crystal, symmetry, case, functional, result
monoclinic As1 F1 Ni2 O4, #9, temperature: 300, HSE06, "relative contribution of four-phonon processes to the scattering of heat-carrying modes at 300 K, from the Boltzmann transport equation with HSE06 5.1 %; phonon mean free path at 50% cumulative lattice thermal conductivity at 300 K (BTE, HSE06) 44.6 nm"
trigonal Mg4 S1 Te3(11-20) slab, #156, -, r2SCAN+rVV10, ionization energy 6.03 eV